Calculated properties

Crystal & Space group & Case & Functional & Remark & Result \\
\hline
orthorhombic La2ScRh4Ge3 & No. 21 & - & DFT (r2SCAN) & - & electronic density of states near the Fermi level (within about 0.4 eV) 0.572 states/eV per atom \\
delafossite ScCuO2 & No. 166 & Rh(Sc) defect, substituted fraction x = 1/7 & WC & doubtful: it includes the strain energy of another functional's geometry & substitution energy E_sub 7.3 eV \\
tetragonal Al2SbBi (110) & No. 122 & t_film = 8.8 Å & DFT-PBEsol & - & E_vac − E_VBM 4.6 eV \\
YNi4In & F-43m & neutral Y vacancy, 24-atom cell & HISS & - & electronic density of states near the Fermi level (within about 0.4 eV) 0.459 states/eV per atom \\
tetragonal ErMn2Si2 (100) & No. 139 & t_film = 3.8 Å & DFT-PBEsol & doubtful & electronic density of states near the Fermi level (within about 0.2 eV) 2.026 states/eV per atom \\
rhombohedral La2PAs (11-20) & No. 166 & t_film = 4.3 Å & HSEsol & doubtful: this k-mesh is coarse for a metal & E_vac − E_VBM 3.9 eV \\
tetragonal ZrTiPd14 & No. 123 & v(Pd)⁰ defect (site 3 of 5), 32-atom host supercell, chemical potentials taken from the elemental phases & DFT (r2SCAN) & - & formation energy E_f 1.7 eV \\
tetragonal TaZn8 (100) & No. 139 & t_film = 12.3 Å & hybrid DFT (HSE06) & - & theoretical electronic band gap 0.0 eV \\
Ca2Au2PSb & P3m1 & neutral P vacancy, 24-atom cell & DFT-PBEsol & doubtful & electronic density of states near the Fermi level (within about 0.4 eV) 0.191 states/eV per atom \\
monoclinic AuInSn & No. 8 & Cd(In) defect (site 2 of 4), substituted fraction x = 1/12 & hybrid DFT (HSE06) & - & substitution energy E_sub 0.0 eV \\
orthorhombic MnPt3Cu & No. 63 & - & SevenNet-l3i5 (machine-learned potential) & not the ground state & B0 215 GPa \\
monoclinic WAlO4 & No. 14 & - & TM & - & electronic density of states near the Fermi level (within about 0.4 eV) 0.464 states/eV per atom \\
rhombohedral indium(I) sulfide & No. 166 & v(S)⁰ defect, In-rich environment, 24 atoms per supercell & DFT-PBEsol & - & formation energy E_f 0.6 eV \\
tetragonal Cu6MnWSe8 & No. 115 & Se(Cu)⁰ defect (site 2 of 3), 32-atom host supercell, chemical potentials taken from the elemental phases & DFT-PBEsol & - & formation energy E_f 1.6 eV \\
orthorhombic SrGa2Al (001) & No. 62 & t_film = 5.7 Å & r2SCAN+SOC & - & theoretical electronic band gap 0.0 eV \\
orthorhombic SrCaIr4In4 & No. 65 & - & v2-sregTM & - & electronic density of states near the Fermi level (within about 0.4 eV) 0.487 states/eV per atom \\
orthorhombic TiSnS2Se2 & No. 44 & - & TM & - & electronic density of states near the Fermi level (within about 0.4 eV) 0.241 states/eV per atom \\
LiCaGaF6 & P312 & neutral F vacancy, 27-atom cell & DFT (r2SCAN) & - & total spin magnetic moment of the cell 1 μ_B; highest spin moment of any atom 0.164 μ_B \\
L12 AuCu3 & - & Zn(Cu) defect, substituted fraction x = 1/24 & DFT (r2SCAN) & - & electronic density of states near the Fermi level (within about 0.4 eV) 0.290 states/eV per atom \\
tetragonal NpIr2Si2 & No. 129 & - & DFT-PBEsol & not the ground state & length of lattice vector a 4.080 Å; cell parameter along the c axis 9.817 Å \\
tetragonal SrCoZnP (101) & No. 129 & t_film = 10.6 Å & DFT-PBEsol & - & electronic density of states near the Fermi level (within about 0.2 eV) 0.536 states/eV per atom; highest spin moment of any atom 0.000 μ_B \\
In2AlPSb2 & Cm & neutral Sb vacancy (site 1 of 4), 36-atom cell & hybrid DFT (HSE06) & - & theoretical maximum gap around the Fermi energy 0.525 eV; theoretical gap between the highest occupied and lowest unoccupied levels 0.000 eV \\
Y3Ni2Si2 & Immm & (100) surface, 4.0 Å film & hybrid DFT (HSE06) & - & theoretical electronic band gap 0.0 eV \\
monoclinic SrSbO2Cl & No. 11 & - & DFT (r2SCAN) & - & theoretical minimum direct band gap 4.125 eV \\